Simulation summary

## Al3Sc (Pm-3m), randomly placed Mo atoms on Sc sites, 12.0 per 100 lattice sites, or 48% of the Sc sites
PBEsol results
shortest distance from Mo to the nearest Mo: 3.55 Å
shortest distance from Mo to the nearest Sc: 3.71 Å
shortest distance from Mo to the nearest Al: 2.57 Å
shortest distance from Sc to the nearest Sc: 3.90 Å
shortest distance from Sc to the nearest Al: 2.76 Å
shortest distance from Al to the nearest Al: 2.63 Å